GGA-PBE gives ordered NiGe0.5Si0.5(010) surface (space group P2_1/m, No. 11) (5.1-Å-thick slab) a vacuum work function of 4.51 eV.

r²SCAN+rVV10 predicts that a two-dimensional crystal of CdI2-type FeBr2 (space group P-3m1, No. 164) (3-layer) has a vacuum work function of 5.24 eV.

GGA-PBEsol predicts that ScBSe3(100) surface (space group I-4m2, No. 119) (5.4-Å-thick slab) has a vacuum work function of 4.83 eV.

GGA-PBEsol predicts that Ni2CeB2C(100) surface (space group I4/mmm, No. 139) (5.4-Å-thick slab) has a vacuum work function of 3.92 eV.

RPBE gives TaN(10-10) surface (space group P-62m, No. 189) (16.5-Å-thick slab) a vacuum work function of 4.26 eV. Experiment gives TaN (phase not stated) a work function of 4.3 eV (film, approximate, gate metal).

r²SCAN gives CuAl2(0001) surface (space group P-3m1, No. 164) (18.7-Å-thick slab) a vacuum work function of 4.30 eV.

r²SCAN predicts that Pb4HgPt(100) surface (space group I422, No. 97) (7.6-Å-thick slab) has a vacuum work function of 3.87 eV.

GGA-PBE gives ZrCS(010) surface (space group C2/m, No. 12) (5.4-Å-thick slab) a vacuum work function of 3.77 eV.

GGA-PBEsol gives the (110) surface of TiNbCN (space group P4/mmm) (6.5 Å film) a vacuum work function of 3.40 eV.

r²SCAN gives TaGe2Sb(11-20) surface (space group R3m, No. 160) (5.5-Å-thick slab) a vacuum work function of 4.43 eV.

DFT-LDA gives the (110) surface of Co (space group Fm-3m) (8.7 Å film) a vacuum work function of 4.83 eV. As measured, Co (fcc, Fm-3m) has a work function of 5 eV.

GGA-PBE gives B2 AlCo(110) surface (space group Pm-3m, No. 221) (6.0-Å-thick slab) a vacuum work function of 4.83 eV.

DFT-LDA predicts that NaCl-type HfC(110) surface (9.7-Å-thick slab) has a vacuum work function of 3.83 eV. In the lab, HfC (Fm-3m) shows a work function of 4 eV.

rSCAN gives a thin film exposing the (111) face of Cd (approximately 13 Å thick) a vacuum work function of 4.19 eV.

r²SCAN+rVV10 gives GePb3C3Sn(11-20) surface (space group P3m1, No. 156) (5.9-Å-thick slab) a vacuum work function of 4.29 eV.

vdW-DF2 gives a thin film exposing the (10-10) face of Sr (approx. thickness 7 Å, Ca instead of the outermost Sr) a vacuum work function of 1.48 eV.